DFT results

| formula | case | method | remark | adsorption energy before reaction (negative if bound) [eV] | reaction energy (from the separated reactants to the separated products) [eV] | reaction energy (from the separated reactants to the adsorbed products, before desorption) [eV] | desorption energy of the gaseous product [eV] |
|---|---|---|---|---|---|---|---|
| SiO2(101) (α-cristobalite, 4.9 single silanols/nm²) | reaction O-Ta(NMe2)3(OH)* + H2O → O-Ta(NMe2)2(OH)2* + HNMe2 (co-reactant's ligand exchange; following O-H* + Ta(NMe2)5 → O-Ta(NMe2)4* + HNMe2 and then O-Ta(NMe2)4* + H2O → O-Ta(NMe2)3(OH)* + HNMe2; the grafted Ta is bonded to one O of the surface), 1.63 nm² cell | rev-vdW-DF2//r²SCAN+rVV10 | not checked against measurements | -0.97 | -0.48 | -1.47 | 0.99 |